{"formula": "CoHgC4N4Se3S", "sg": "P1", "xc": "MACE-MPA-0 (machine-learned potential)", "softest optical mode frequency at q = 0 (negative if unstable) [cm⁻¹]": 34.87}
{"formula": "LaCeIr₂Ga₆", "sg": "#38", "xc": "MACE-MPA-0 (machine-learned potential)", "softest optical mode frequency at q = 0 (negative if unstable) [cm⁻¹]": 45.80}
{"formula": "Rn", "sg": "#194", "case": "at 3 GPa", "xc": "HSE06+D3", "softest optical mode frequency at q = 0 (negative if unstable) [cm⁻¹]": 26.96}
{"formula": "V₄GaC₂P", "sg": "#187", "xc": "PET-OMAD-S (machine-learned potential)", "softest optical mode frequency at q = 0 (negative if unstable) [cm⁻¹]": 115.0}
{"formula": "In₂S₃", "sg": "#12", "case": "(001) biaxial strain, ε = +2%", "xc": "r²SCAN", "softest optical mode frequency at q = 0 (negative if unstable) [cm⁻¹]": 24.73, "average high-frequency dielectric constant": 7.028, "orientationally averaged refractive index in the long-wavelength limit": 2.651, "experiment": "In2S3 (β, I41/amd): electronic permittivity 6.5 (300 K, n-type); In2S3 (γ, P-3m1): refractive index 3.06 (300 K, As-doped)"}
{"formula": "KAgZn₃O₄", "sg": "#8", "case": "(010) biaxial strain, ε = +2.4%", "xc": "r²SCAN", "softest optical mode frequency at q = 0 (negative if unstable) [cm⁻¹]": -44.99}
{"formula": "ZrTeHCl", "sg": "#160", "xc": "rVV10", "softest optical mode frequency at q = 0 (negative if unstable) [cm⁻¹]": 127.3}
{"formula": "Zn₂Hg₂SeTe₃", "sg": "#156", "xc": "GGA-PBEsol", "softest optical mode frequency at q = 0 (negative if unstable) [cm⁻¹]": 20.44}
{"formula": "InGaAl₂N₄", "sg": "#121", "case": "(001) biaxial strain, ε = -2.4%", "xc": "GGA-PBEsol", "softest optical mode frequency at q = 0 (negative if unstable) [cm⁻¹]": 175.1}
{"formula": "Sb2SSeTe", "sg": "P21/m", "xc": "PET-OMat-S+D3(BJ) (machine-learned potential)", "softest optical mode frequency at q = 0 (negative if unstable) [cm⁻¹]": 52.96}
{"formula": "Cs₂Na₂Mg₄As₃P", "sg": "#107", "xc": "GGA-PBEsol", "softest optical mode frequency at q = 0 (negative if unstable) [cm⁻¹]": 56.33}
{"formula": "Mg3HgS3Se", "sg": "Cm", "xc": "PET-MAD-S 1.6 (machine-learned potential)", "softest optical mode frequency at q = 0 (negative if unstable) [cm⁻¹]": 39.73}